{"compound": "bilayer of α-In2Se3-type In2Te3 (fourfold side down) in AbBcA CbBaC stacking", "system": "anion positions in capital letters, lowest atomic plane first", "method": "rev-vdW-DF2", "remark": "not checked against measurements; rough, as the gap is nearly or fully closed; a layer's own planes slip at some shifts, so it may keep its form only by symmetry", "VBM relative to the vacuum level above [eV]": -5.636, "conduction-band minimum (CBM) measured from the upper-surface vacuum level [eV]": -5.619}
{"compound": "vacuum-separated HfO2 (011) slab containing 8 cation planes and constructed from the non-centrosymmetric orthorhombic structure (space group Pca2_1)", "system": "polar axis along c, clean surfaces", "method": "HSE06 on r2SCAN+rVV10 geometries", "remark": "not checked against measurements; it may have no barrier to the lower form; only metastable; the k-mesh can miss a band edge", "electron affinity from the bulk CBM at the positive polar surface [eV]": -0.22, "depth of the bulk conduction band minimum below the vacuum level of the negative polar face [eV]": 1.97}